{"compound": "tetragonal Mo₅VGe₂", "space_group": "P-4m2", "method": "r²SCAN+rVV10", "theoretical band gap [eV]": 0.00}
{"compound": "cubic Al₂Pd", "space_group": "Fm-3m", "system": "-1.5% isotropic strain within the (110) plane", "method": "HSE06", "density of states within about 0.2 eV of the Fermi level [states/eV per atom]": 0.325, "mean Fermi velocity [10⁵ m/s]": 12.41, "energy relative to the unstrained cell [meV/atom]": 4.948, "mean in-plane stress, positive in tension [GPa]": -2.995}